When lead(II) oxide (100) on top of silica (101) [P4₁2₁2] is calculated with r2SCAN+rVV10 with HSE06 band edges, the E_v(PbO) - E_v(SiO₂) is 3.37 eV and the E_c(PbO) - E_c(SiO₂) is -1.29 eV.

When strontium germanate (100) on top of YCuO₂ (101̄0), coincidence cell 2 is calculated with r2SCAN+rVV10 with HSE06 band edges, the E_v(SrGeO₃) - E_v(YCuO₂) is -2.52 eV and the E_c(SrGeO₃) - E_c(YCuO₂) is -1.18 eV.